{"formula": "a-SiO2 slab with a surface OH concentration of 4.1 per nm²", "case": "reaction O-H* + O-SnMe3* → (O)2SnMe2* + CH4 (later ligand exchange; following O-H* + SnMe4 → O-SnMe3* + CH4; the grafted Sn is bonded to one O of the surface), 1.45 nm² cell", "xc": "r2SCAN+rVV10", "remark": "may be largely strain; one patch of a glass that a learned potential made", "post-reaction HOMO level of the slab relative to E_vac (any gaseous by-product removed) [eV]": -7.37, "slab LUMO energy relative to vacuum after the reaction step (any gaseous product removed) [eV]": -1.53, "Δμ_z per cell (z outward, surface after the step minus surface before, any gaseous product removed) [e Å]": 0.11}